We ran PBEsol+D3(BJ) on SrMg2As2 (space group No. 139) and found that its lowest optical phonon at the zone centre (negative if imaginary) is 73.28 cm⁻¹, its onset of strong absorption (10 per μm) is 1.750 eV, its reflectance at 589 nm is 45.14 %, its refractive index at 589 nm is 4.378, its extinction coefficient at 589 nm is 1.731 and its refractive index at 193 nm is 0.947.

When KZrO3 (space group No. 12) is calculated with HSEsol+SOC, the lowest optical phonon at the zone centre (negative if imaginary) is 98.51 cm⁻¹.

When InAl7N5AsP2 (space group Pm) (-2% uniaxial strain along [010]) is calculated with r²SCAN, the lowest optical phonon at the zone centre (negative if imaginary) is 79.80 cm⁻¹.

We ran CHGNet 0.3.0 (machine-learned potential) on FeNi2Te4 (space group C2/m) (+3% biaxial strain in the (001) plane) and found that its lowest optical phonon at the zone centre (negative if imaginary) is 36.94 cm⁻¹.

We ran GFN1-xTB (tight binding) on InGa4PAs4 (space group No. 160) and found that its lowest optical phonon at the zone centre (negative if imaginary) is 21.87 cm⁻¹.

When LaRu2P2 (space group No. 139) is calculated with PBEsol, the lowest optical phonon at the zone centre (negative if imaginary) is 99.69 cm⁻¹.

We ran r²SCAN+D3(BJ) on Zr2SnS2Se4 (space group No. 156) (-2.4% uniaxial deformation along [11-20]) and found that its lowest optical phonon at the zone centre (negative if imaginary) is 21.04 cm⁻¹.

We ran BEEF-vdW on TiAgAl2 (space group No. 187) and found that its lowest optical phonon at the zone centre (negative if imaginary) is 85.26 cm⁻¹.

When Li2CdSnBr6 (space group No. 146) ((10-10) biaxial strain, ε = -0.75%) is calculated with PBEsol, the lowest optical phonon at the zone centre (negative if imaginary) is 51.64 cm⁻¹.

When SrPbCdO2Br2 (space group No. 8) (lattice parameters set to BaPbCdO2Br2 values) is calculated with HSE06, the lowest optical phonon at the zone centre (negative if imaginary) is 35.38 cm⁻¹.

We ran PBEsol on Ba4CaTe5 (space group No. 166) and found that its lowest optical phonon at the zone centre (negative if imaginary) is 35.97 cm⁻¹, its mean electronic relative permittivity is 6.451, its mean lattice thermal conductivity at 300 K is 3.406 W/(m K), its lattice thermal conductivity across the c axis at 300 K is 3.365 W/(m K), its lattice thermal conductivity along the c axis at 300 K is 3.486 W/(m K) and its mean lattice thermal conductivity at 300 K with a single isotope of each element is 3.461 W/(m K).

When Ta2NbSi2 (space group No. 127) is calculated with PBEsol, the lowest optical phonon at the zone centre (negative if imaginary) is 66.57 cm⁻¹, the resistivity from phonons at 300 K (in the basal plane) is 36.31 μΩ cm, the resistivity from phonons at 300 K (along c) is 85.71 μΩ cm, the electron-phonon coupling constant λ is 0.774 and the electrons' mean free path at 300 K is 3.045 nm.

We ran PBEsol on MgZrRu4 (space group No. 216) ((001) biaxial strain, ε = +1%) and found that its lowest optical phonon at the zone centre (negative if imaginary) is 76.39 cm⁻¹.

When SrTiF6 (space group No. 166) ((0001) biaxial strain, ε = -0.75%) is calculated with SOGGA, the lowest optical phonon at the zone centre (negative if imaginary) is -50.08 cm⁻¹, the mean electronic relative permittivity is 2.704, the long-wavelength refractive index (mean over directions) is 1.644 and the birefringence (extraordinary less ordinary index) is 0.043.

When TiCrSi4C6 (space group No. 25) is calculated with MACE-MPA-0 (machine-learned potential), the lowest optical phonon at the zone centre (negative if imaginary) is 111.9 cm⁻¹.

When InBiSb2Se2Te4 (space group Pm) is calculated with r²SCAN+D3(BJ), the lowest optical phonon at the zone centre (negative if imaginary) is 35.85 cm⁻¹.

When Sr2MnTeO6 (space group No. 87) is calculated with PBEsol (remark: not the ground state), the lowest optical phonon at the zone centre (negative if imaginary) is -44.40 cm⁻¹.

When Ge3C (space group C2/m) is calculated with GFN1-xTB (tight binding), the lowest optical phonon at the zone centre (negative if imaginary) is 46.52 cm⁻¹.

We ran PBEsol+SOC on Ba4P2IBr (space group P2/m) and found that its lowest optical phonon at the zone centre (negative if imaginary) is 46.74 cm⁻¹.

We ran r²SCAN on CaAgAl4Ge2 (space group R-3m) and found that its lowest optical phonon at the zone centre (negative if imaginary) is 69.80 cm⁻¹.

When LaZnPN (space group No. 160) is calculated with MACE-MPA-0 (machine-learned potential) (remark: doubtful: it relaxed to a cell whose proportions differ from the given one's by over 8%), the lowest optical phonon at the zone centre (negative if imaginary) is 68.68 cm⁻¹.

We ran HISS on AlB2-type ZrB2 (strained +3% in shear between [0001] and [1-100]) and found that its lowest optical phonon at the zone centre (negative if imaginary) is 457.1 cm⁻¹.

We ran LDA on ZnGePAs (space group No. 160) and found that its lowest optical phonon at the zone centre (negative if imaginary) is 66.64 cm⁻¹.

We ran PBEsol on Sc2TiAlO (space group No. 123) and found that its lowest optical phonon at the zone centre (negative if imaginary) is 191.2 cm⁻¹.